DFT results

- amorphous oxide of In and Ga in the atomic ratio 1:2, O atom (of a hydroxyl; neighbours Ga at 1.92 Å (which has 5 O), Ga at 2.04 Å (5 O); H at 0.973 Å; 0.97 Å from the defect) at interstitial H (charge +1; as a hydroxyl; nearest metals Ga at 2.4 Å, Ga at 2.4 Å, Ga at 2.7 Å, Ga at 2.8 Å and Ga at 3.0 Å): LAK on r2SCAN geometries (remark: such values missed their lab check; a learned potential made the glass; includes a lasting rearrangement of the glass) quadrupole coupling C_Q of ¹⁷O -6.29 MHz, field-gradient asymmetry η 0.54
- MeNH2 adsorbed on bare W(110), coverage 0.88 per nm², intact: r2SCAN+rVV10 deformation energy of the surface 0.14 eV, deformation energy of the adsorbate 0.02 eV, interaction energy of the deformed adsorbate and surface -1.70 eV, nonlocal dispersion term of the adsorption energy -0.27 eV
- polar orthorhombic (Pca21) Hf0.5Zr0.5O2 with Ga on 6.25% of the cation sites and compensating vacancies on 1.56% of the O sites, (001) layer under equibiaxial strain of +2%, one Hf15Zr15Ga2O63 special quasi-random cell, domain-wall-free switching through Pbcm with oxygen displaced across the cation layers: PBEsol (remark: not checked against measurements) switching barrier 159.8 meV per formula unit, energy of the reversed state relative to the start, with the dopants left in place 5.1 meV per formula unit, spontaneous polarization (half the charge switched along c) 73.4 μC/cm²
- gas-phase oxidative-addition pathway from IrH(CO)3 + NH3 to IrH2(NH2)(CO)3: r2SCAN-D4//ωB97X-D3(BJ) (remark: the same calculation in ωB97M-V missed its lab check on transition metals' reaction enthalpies) reaction enthalpy at 298 K 16.9 kJ/mol
- surface reaction CH2CCH2_ads → CH2CCH_ads + H_ads on single-crystal Ru(0001): harmonic transition-state theory on r2SCAN+rVV10//rev-vdW-DF2 (remark: the same calculation in rev-vdW-DF2 missed its lab check on barriers) log10 of the forward rate constant in s⁻¹ (200 °C) 9.4, log10 of the forward rate constant in s⁻¹ (300 °C) 10.0, log10 of the forward rate constant in s⁻¹ (400 °C) 10.5, log10 of the backward rate constant in s⁻¹ (300 °C, per site at unit coverages) 4.1, log10 of the reaction probability per collision from the gas (300 °C) 0.0
- substitutional Mo on Al sites at the Σ5 (210)[001] STGB in L1₂ Al3Sc, 2.68 solutes per nm² of boundary: PBEsol + Landauer transport (remark: the same calculation in r2SCAN missed its lab check on pure metals' clean boundaries; may not be converged) specific resistance added to the clean boundary's 1.22 fΩ m², specific resistance 2.70 fΩ m², mean electron reflection probability 60.9 %, Landauer conductance per area 0.2260 ×10¹⁵ S/m²
- 4H-silicon carbide, Co_C defect, polytype 4H, site C(k), defect charge -1, Co off-site after relaxation, similar to interstitial + adjacent vacancy: HSE06 (remark: from a small supercell, whose images affect the defect strongly) distance from Co to Si (the 7th nearest Si among the neighbors of Co and of its starting site) 3.44 Å, stretching force constant between Co and Si (the 7th nearest Si among the neighbors of Co and of its starting site) 0.1 eV/Å²
- the reactant complex of the gas-phase protolysis WF6 + N2H4 → W(NH2NH)F5 + HF, singlet: PW6B95-D3(BJ)//ωB97X-D3(BJ) (remark: not checked against measurements) enthalpy at 298 K relative to the separated reactants -64.2 kJ/mol
- pair of neutral Se and Sr atoms in vacuum, lowest electronic state identified: scalar-relativistic r2SCAN highest occupied orbital energy (0.3 Å apart) -4.91 eV, highest occupied orbital energy (0.35 Å apart) -3.92 eV, highest occupied orbital energy (0.4 Å apart) -3.66 eV, highest occupied orbital energy (0.45 Å apart) -4.48 eV, highest occupied orbital energy (0.5 Å apart) -5.10 eV, highest occupied orbital energy (0.6 Å apart) -4.27 eV
- silicon (Si), As_i defect, net spin moment: 1 μB for charge 0, 0 μB for charge -1: HISS (remark: such values missed their lab check) relaxation energy (charge 0, from the geometry of charge -1) 0.16 eV, relaxation energy (charge -1, from the geometry of charge 0) 0.12 eV
- amorphous Al2O3 with 7.2 OH per nm², Mo(CO)6 adsorbed on a full inhibitor layer of butylamine (bound by BuNH2 + OH* → C4H10N* + H2O; 3.6 per nm²), less one molecule per cell,, 1.11 nm² cell: transition-state theory on optB88-vdW//r2SCAN+rVV10 (remark: not checked against measurements; one patch of a glass that a learned potential made; the slab has a lower form; with estimated vibrations) Arrhenius activation energy of molecular desorption (250 °C) 0.74 eV, log10 of the rate constant of molecular desorption in s⁻¹ (150 °C) 7.6, log10 of the rate constant of molecular desorption in s⁻¹ (250 °C) 9.3, log10 of the rate constant of molecular desorption in s⁻¹ (350 °C) 10.4
- hexagonal boron nitride (BN) (P6_3/mmc), brittle cleavage parallel to the (10-10) crystallographic plane, layered hexagonal phase, interplanar spacing of 1.44 Å at the cut, mixed B/N termination on both faces: r2SCAN+rVV10 density of broken bonds 12.3 per nm², longitudinal elastic stiffness along the plane's normal 926 GPa
- aqueous cleavage of the Ge-S bond of Ge(OH)3-SGeH3 (a cluster model of sulfur-passivated germanium) by HCl, microsolvated by 3 additional H2O, c(preassociated etchant) = 1 mol/L, associative path: B3LYP-D4/C-PCM (remark: this method missed its lab check) Gibbs energy rise at 25 °C (between the two points that set ωB97M-V's barrier) 74.8 kJ/mol
- gas-phase reaction MoO2 → MoO + O: a collision-limit estimate on ωB97M(2)//PBE0-D3(BJ) with Lindemann falloff (remark: not checked against measurements) log10 of an upper bound on the rate constant in s⁻¹ (300 °C, in 100 Pa of N2) -48.4
- the gas-phase reaction GaCl2(NHiPr) → GaCl2 + NHiPr: a collision-limit estimate on r2SCAN-D4//PBE0-D3(BJ) (remark: not checked against measurements) log10 of an upper bound on the high-pressure rate constant in s⁻¹ (200 °C) -14.8, log10 of an upper bound on the high-pressure rate constant in s⁻¹ (300 °C) -8.7, log10 of an upper bound on the high-pressure rate constant in s⁻¹ (400 °C) -4.4
- Cu at the coincidence interface of Mo(110) with Ru(0001), one solute atom per 1.05 nm², matched at 15:16 surface cells, rotated by 24.7°, Ru strained by 3% and 0.9%: PBEsol (remark: not checked against measurements; an idealized interface, with no sites tried inside the Ru) segregation energy from a substitutional site in bulk Mo (negative if bound) (most stable site) -0.61 eV